First-principles data

PBEsol gives ZnReF6 [R-3, rhombohedral] a bulk modulus B0 of 23 GPa.
PET-OMat-S (machine-learned potential) predicts that CoPd3PtNi4 [Fmm2, orthorhombic] has a bulk modulus B0 of 178 GPa.
MACE-MPA-0 (machine-learned potential) gives Zr4CuGa [P4/mcc, tetragonal] a bulk modulus B0 of 94 GPa.
PBEsol predicts that VNb2TaO8 [Imm2, orthorhombic] (remark: not the ground state; doubtful) has a bulk modulus B0 of 220 GPa.
PBEsol gives Zr2PdGe2 [P4/mbm, tetragonal] a bulk modulus B0 of 152 GPa.
HSE06 predicts that La2Ru5Si4 [Fmmm, orthorhombic] has a bulk modulus B0 of 163 GPa.
SevenNet-0 (machine-learned potential) predicts that Ti2Ru3Sb2 [R3m, rhombohedral] has a bulk modulus B0 of 163 GPa.
PET-OMat-S (machine-learned potential) gives Nb2Mo3 [C2/m, monoclinic] a bulk modulus B0 of 219 GPa.
AM05 predicts that Na5Li3 [Im-3m, cubic] has a bulk modulus B0 of 9 GPa.
PBEsol gives Ca2Zn7Cu5Ge4 [Fmm2, orthorhombic] a bulk modulus B0 of 84 GPa.
PBEsol predicts that Ca2AuO2Br [R-3m, rhombohedral] has a bulk modulus B0 of 62 GPa.
PBEsol gives NbV2C2 [R-3m, rhombohedral] a bulk modulus B0 of 247 GPa.
PET-OMat-S (machine-learned potential) gives La5GdPtMg2 [Amm2, orthorhombic] a bulk modulus B0 of 29 GPa.
r2SCAN gives Co4ZnGa3 [R-3m] a bulk modulus B0 of 199 GPa.
PET-OMAD-S (machine-learned potential) gives Nb2WSi6 [C222] a bulk modulus B0 of 179 GPa.
MACE-MPA-0 (machine-learned potential) predicts that CaAgAsO4 [I-4, tetragonal] has a bulk modulus B0 of 45 GPa.